Computed values

According to r²SCAN+rVV10, cristobalite-like GeSe2 (I-42d) (at 600 K) has a phonon frequency below which 50% of the heat is carried of 39 cm^-1 and a phonon frequency below which 90% of the heat is carried of 102 cm^-1.
According to r²SCAN + spin-orbit coupling, p-type carriers in zinc-blende BeO has a Seebeck coefficient at 600 K and a carrier concentration of 1e+18 cm⁻³ of 788 μV K⁻¹, a Seebeck coefficient at 600 K and a carrier concentration of 1e+19 cm⁻³ of 590 μV K⁻¹, a Seebeck coefficient at 600 K and a carrier concentration of 1e+20 cm⁻³ of 392 μV K⁻¹ and a Seebeck coefficient at 600 K and a carrier concentration of 1e+21 cm⁻³ of 202 μV K⁻¹.
According to HSE06 + spin-orbit coupling, SrIr2B2 (Fddd) has a Seebeck coefficient at zero doping and T = 300 K of 7 μV K⁻¹, a Seebeck coefficient at zero doping and T = 600 K of 17 μV K⁻¹ and a Seebeck coefficient at zero doping and T = 900 K of 24 μV K⁻¹.
According to r²SCAN + spin-orbit coupling, p-type carriers in monoclinic AlNbO₄ (remark: The holes are so heavy that they may hop rather than move in bands, which the calculation assumes) has a Seebeck coefficient at 900 K and a carrier concentration of 1e+18 cm⁻³ of 886 μV K⁻¹, a Seebeck coefficient at 900 K and a carrier concentration of 1e+19 cm⁻³ of 688 μV K⁻¹, a Seebeck coefficient at 900 K and a carrier concentration of 1e+20 cm⁻³ of 489 μV K⁻¹ and a Seebeck coefficient at 900 K and a carrier concentration of 1e+21 cm⁻³ of 291 μV K⁻¹.